[r2SCAN, against HSE06's band edges] Zn4AlAsS4 [I-4], P_S center: donor ionization energy ΔED from the conduction band edge = 2.49 eV, acceptor level position above Ev = 0.81 eV, depth of the deepest CTL from the closest band edge = 0.81 eV, peak position of the acceptor luminescence band = 1.81 eV, classical capture barrier height in the configuration coordinate diagram = 3.39 eV
[r2SCAN+rVV10] CuRh2Te4 [Fd-3m]: cell volume per atom = 23.6 Å3/atom
[HSE06] Ta5SbSe3 [Cm]: calculated band gap = 0.00 eV
[LDA against the same mixture relaxed again] BiMg16Si7O31F [R3m], compare: mixture: LDA energy relative to the mixture of competing phases = 55 meV atom⁻¹
[r2SCAN] Rb3Y18Sn4Se17 [P1]: total magnetic moment per atom = 0.00 μB per atom
[r2SCAN+rVV10] KBiSe2 [Fd-3m]: formation energy = -0.91 eV/atom
[r2SCAN] GdMgAlO4 [Pmc2_1]: mass density = 6.26 g cm⁻³, energy relative to the most stable decomposition products = 134 meV atom⁻¹, E_coh = 6.23 eV/atom
[r2SCAN] LaHf2Os2 [I4/mmm]: total magnetic moment per atom = 0.00 μB per atom
[an independent-particle absorption spectrum (r2SCAN, shifted to HSE06's gap)] SrCa3Cu4N4 [P-4m2], gap: HSE06, wavelength: 589, thickness: 500: calculated energy of the absorption threshold above the fundamental gap = 0.09 eV, refractive index n (λ = 589 nm) = 3.12, optical birefringence at 589 nm = 0.420
[r2SCAN] Li2BaS2 [I4/mmm]: formation energy = -1.85 eV/atom
[r2SCAN] Er2MnN3 [Immm] (remark: 4f moments left out): maximum local magnetic moment = 2.70 μB, magnetisation μ0M = 0.00 T, energy gain of the FM state over the most stable alternative spin configuration = -235 meV per magnetic atom
[r2SCAN] CuRu2Cl6 [Cm]: bulk modulus K = 42 GPa